Q: What does ωB97M-V//r²SCAN+rVV10 give for the reaction Mo(CO)3(cht·H)* + H2 → Mo(CO)2(cht·H)(H2)* + CO on methylated amorphous SiO2 (a model of SiOCH), with 2.8 Si-CH3 and 1.4 OH per nm², carrying the product of O-H* + Mo(cht)(CO)3 → O-Mo(CO)3(cht·H)* (1.45 nm² cell) (remark: not checked against measurements; an unconfirmed saddle; one patch of a glass that a learned potential made; the ligand could probably leave far faster unaided; the precursor's own reaction is doubtful; the slab may have a lower form)?
A: The reaction barrier from the adsorbed state is 0.67 eV and the apparent barrier (transition state vs. separated reactants) is 0.58 eV.

Q: What does r²SCAN+rVV10 give for the reaction O-H* + HfCl4 → O-HfCl3* + HCl at a full inhibitor layer of p-toluidine (bound by toluidine + OH* → C7H8N* + H2O; 4.2 per nm²) on amorphous HfO2 with 6.7 OH per nm² (1.19 nm² cell) (remark: not checked against measurements; an unconfirmed saddle; one patch of a glass that a learned potential made; other bonds change too)?
A: The apparent barrier (transition state vs. separated reactants) is 1.34 eV, the reaction barrier from the adsorbed state is 1.73 eV and the ΔETS = ETS(with inhibitor) − ETS(without inhibitor), best site on each surface is 2.99 eV.

Q: What does optB88-vdW//r²SCAN+rVV10 give for the reaction [C6H6N]* + MoCl5 → Cl* + [C6H6N]MoCl4* at a full inhibitor layer of aniline (bound by aniline → C6H6N* + ½ H2; 4.0 per nm²) on Ru(0001)-(2×2)-O (0.25 ML, hcp sites) (1.76 nm² cell) (remark: not checked against measurements; an unconfirmed saddle)?
A: The apparent barrier (transition state vs. separated reactants) is 0.68 eV.

Task: estimate the r²SCAN+rVV10 result for the reaction SiMe2Cl2 → SiMe2Cl* + Cl* (SiMe2Cl2 = dichlorodimethylsilane) on clean Cu(111) (0.88 nm² cell).
Answer: dTS(Si–Cl) of the bond cleaved in the reaction 2.20 Å and minimum possible magnitude of the transition state's imaginary frequency 166 cm^-1

Task: estimate the transition-state theory on r²SCAN+rVV10 result for pentakis(dimethylamido)tantalum adsorbed on distorted cubic TaN(100), bare (1.54 nm² cell, gas at 10 Pa) (remark: not checked against measurements; the adsorbed molecule has a nearly broken bond; the ideal slab's distortion is peculiar to this cell).
Answer: log10 of the fractional coverage of physisorbed or chemisorbed intact molecules in equilibrium with the gas at 250 °C, not counting reactions 0.0

Q: What does transition-state theory on optB88-vdW//r²SCAN+rVV10 give for the reaction Ru(tmm)(CO)3 → C7H5O3Ru* + H* (by C-H scission, and then H2O leaves to the gas; Ru(tmm)(CO)3 = tricarbonyl(trimethylenemethane)ruthenium) at a full inhibitor layer of 3-hexyne (bound by hexyne + H* → C6H11*; 2.8 per nm²) on wurtzite CoO(0001) with 5.7 bridging OH per nm² (a model of native cobalt oxide) (1.40 nm² cell, gas at 10 Pa) (remark: not checked against measurements; an unconfirmed saddle; this method nearly closes the oxide's gap; with estimated vibrations)?
A: The Arrhenius activation energy referenced to the adsorbed state at 250 °C is 2.51 eV, the log10 k_fwd (k_fwd in s⁻¹, adsorbed reactant) at 250 °C is -11.2, the log10 of the backward rate constant (s⁻¹) at 250 °C is 11.8 and the log10 γ (γ = reaction probability per collision) at 250 °C is -29.7.

Q: What does transition-state theory on rev-vdW-DF2//r²SCAN+rVV10 give for the reaction O-H* + Ru(EtCp)(dmpd) → O-Ru(EtCp)* + Hdmpd (Ru(EtCp)(dmpd) = (2,4-dimethylpentadienyl)(ethylcyclopentadienyl)ruthenium) on amorphous MoO3 with 4.1 OH per nm² (a model of molybdenum's native oxide) (1.46 nm² cell, gas at 10 Pa) (remark: this method missed its lab check on sticking probabilities; an electron probably moves on adsorption; an upper limit; from a constrained structure, not a true saddle; its electronic state is in doubt; one patch of a glass that a learned potential made; the adsorbed molecule is an ion; with estimated vibrations)?
A: The Arrhenius activation energy referenced to the adsorbed state at 250 °C is 0.80 eV and the log10 k_fwd (k_fwd in s⁻¹, adsorbed reactant) at 250 °C is 4.1.

Q: What does r²SCAN+rVV10 give for MoCl5 adsorbed on β-Si3N4(0001) slab with coverages of 6.0 nm⁻² for Si-H and 6.0 nm⁻² for NH (1.50 nm² cell) (remark: includes a rearrangement of the surface; the adsorbed molecule has a nearly broken bond)?
A: The μ_cell(after adsorption) − μ_cell(before adsorption), positive for the positive end outward is -2.25 e Å, the zero-point energy (ZPE) contribution to the adsorption energy is 0.13 eV and the adsorption entropy ΔS_ads at 250 °C and 1 bar, harmonic approximation is -184 J/(mol K).